Simulation summary

DFT (r2SCAN) gives the (14-50) surface of Bi6ZrO12 [R-3] (ending in 2 O over 2 O and Bi6ZrO4) a direction-averaged surface stress (tensile positive) of 1.0 N/m. DFT (r2SCAN) predicts that a (001)-oriented surface of orthorhombic scandium zirconium nitride (Sc2ZrN) [Immm, orthorhombic] (top layer Sc, then ZrN) has a direction-averaged surface stress (tensile positive) of 1.0 N/m. DFT (r2SCAN) gives a (100)-oriented surface of tetragonal aluminum titanium niobium oxide (AlTiNbO6) [P4_2nm, tetragonal] (top layer 3 O, then AlTiNb) a direction-averaged surface stress (tensile positive) of 0.2 N/m. DFT (r2SCAN) gives the (201) surface of Sc4AsTe3 [Cmmm] (ending in Sc over Sc2AsTe3) a direction-averaged surface stress (tensile positive) of 2.0 N/m. DFT (r2SCAN) gives tetragonal ordered Ge0.25Si0.75(100) [P-4m2, tetragonal] (top layer a half-occupied layer of Si, then GeSi) a direction-averaged surface stress (tensile positive) of -0.3 N/m. DFT (r2SCAN) gives tetragonal intermetallic Y2AuIn(100) [P4/mmm, tetragonal] (top layer a half-occupied layer of Y, then AuIn) a direction-averaged surface stress (tensile positive) of 0.4 N/m. DFT (r2SCAN) predicts that a (103)-oriented surface of tetragonal silver copper aluminum selenide (AgCuAl2Se4) [I-42m, tetragonal] (top layer a half-occupied layer of Ag, then Se) has a direction-averaged surface stress (tensile positive) of 0.7 N/m. DFT (r2SCAN) predicts that a (100)-oriented surface of orthorhombic manganese gallium boride (Mn5Ga2B2) [Cmce, orthorhombic] (top layer Ga, then 2 Mn) has a direction-averaged surface stress (tensile positive) of 1.1 N/m. DFT (r2SCAN) predicts that a (100)-oriented surface of orthorhombic zirconium sulfide (Zr2S) [Pnnm, orthorhombic] (top layer a half-occupied layer of S, then Zr, S, Zr, Zr, Zr, ZrS, Zr, Zr, ZrS, Zr, Zr, Zr, S, Zr and 2 S) has a direction-averaged surface stress (tensile positive) of 1.5 N/m. DFT (r2SCAN) gives the (100) surface of Zn5TeSe4 [I-4m2] (ending in Zn5TeSe4 over Zn5TeSe4) a direction-averaged surface stress (tensile positive) of 0.3 N/m. DFT (r2SCAN) predicts that the (100) surface of Gd2CoGe2 [C2/m] (ending in half a plane of Gd2Ge2 over Ge) has a direction-averaged surface stress (tensile positive) of 0.6 N/m. DFT (r2SCAN) predicts that a (100)-oriented surface of monoclinic tin niobium oxide (SnNb2O6) [C2/c, monoclinic] (top layer a half-occupied layer of Sn, then O) has a direction-averaged surface stress (tensile positive) of -0.2 N/m. DFT (r2SCAN) gives a (100)-oriented surface of tetragonal molybdenum manganese boride (Mo2MnB2) [P4/mbm, tetragonal] (top layer a half-occupied layer of Mn, then B) a direction-averaged surface stress (tensile positive) of 2.8 N/m. DFT (r2SCAN) predicts that a (001)-oriented surface of monoclinic magnesium hafnium nitride (MgHf5N6) [C2/m, monoclinic] (top layer a half-occupied layer of MgHf2, then 3 N) has a direction-averaged surface stress (tensile positive) of -0.9 N/m. DFT (r2SCAN) gives L21 Rh2CuSn(100) (top layer a half-occupied layer of CuSn, then 2 Rh) a direction-averaged surface stress (tensile positive) of 2.1 N/m. r2SCAN+rVV10 gives rock-salt ScSb(110) [Fm-3m, cubic] (top layer a half-occupied layer of ScSb, then ScSb) a direction-averaged surface stress (tensile positive) of 0.8 N/m.